1. loss of one Cl atom from adsorbed MoCl2 to the Mo(110) surface, leaving MoCl* and Cl*, at a carbon precoverage of 5.3 atoms per nm², slab cell with a surface area of 1.12 nm²: harmonic transition-state theory on optB88-vdW//rev-vdW-DF2 (remark: the same calculation in rev-vdW-DF2 missed its lab check on clean surfaces' barriers; the surface itself rearranges; the layer rearranges into a higher form than its reference, and a lower one may exist; the layer has a lower arrangement that the search missed) log10 of the backward rate constant in s⁻¹ (300 °C, per site at unit coverages) 2.9
2. reaction SiH3SiHSiH3* → SiH3SiH* + SiH3* on Ni-terminated δ-Ni2Si(100) (axes b < a < c): harmonic transition-state theory on optB88-vdW//rev-vdW-DF2 (remark: the same calculation in rev-vdW-DF2 missed its lab check on barriers; the barrier may be too low, as DFT didn't follow the whole path; only an estimate, as no saddle converged) log10 of the backward rate constant in s⁻¹ (300 °C, per site at unit coverages) 7.1
3. O atom transfer from adsorbed HCO to the Si-terminated TaSi2(10-12) surface, leaving CH*: harmonic transition-state theory on rev-vdW-DF2 (remark: this method missed its lab check on barriers; the surface itself rearranges) log10 of the backward rate constant in s⁻¹ (300 °C, per site at unit coverages) -5.7
4. SiBr3N(CH3)2* → SiBr2N(CH3)2* + Br* on the Si-terminated tetragonal MoSi2(112) surface: harmonic transition-state theory on RPBE//rev-vdW-DF2 log10 of the backward rate constant in s⁻¹ (300 °C, per site at unit coverages) -5.4, log10 of the reaction probability per collision from the gas (300 °C) -16.0
5. Ir(CH2CHCH2)3* + H* → Ir(CH2CHCH2)2* + CH3CHCH2* on IrAl(110) (Al/Ir termination): harmonic transition-state theory on optB88-vdW//rev-vdW-DF2 (remark: the same calculation in rev-vdW-DF2 missed its lab check on barriers; a bond is so stretched that an adsorbate may be little more than its pieces; only an estimate, as no saddle converged) log10 of the backward rate constant in s⁻¹ (300 °C, per site at unit coverages) -15.3
6. decomposition of SiH2Cl2* to SiH2Cl* + Cl* over silicon-terminated C54 TiSi2(111) with additional preadsorbed silicon (8.8 atoms/nm²), slab cell with a surface area of 1.36 nm²: harmonic transition-state theory on RPBE//rev-vdW-DF2 log10 of the backward rate constant in s⁻¹ (300 °C, per site at unit coverages) 0.3, log10 of the reaction probability per collision from the gas (300 °C) -14.4
7. reaction Al(CH3)2Cl* + CuI* → Al(CH3)2ClI* + Cu* on the Al-terminated θ-CuAl2(001) surface: harmonic transition-state theory on r2SCAN+rVV10//rev-vdW-DF2 (remark: the same calculation in rev-vdW-DF2 missed its lab check on barriers; the surface itself rearranges; only an estimate, as no saddle converged) log10 of the backward rate constant in s⁻¹ (300 °C, per site at unit coverages) 8.3
8. CH3CH_ad → CH3C_ad + H_ad on PtSi (011) (Si-terminated, axes b < a < c): harmonic transition-state theory on r2SCAN+rVV10//rev-vdW-DF2 (remark: the same calculation in rev-vdW-DF2 missed its lab check on barriers; the surface itself rearranges) log10 of the backward rate constant in s⁻¹ (300 °C, per site at unit coverages) 1.1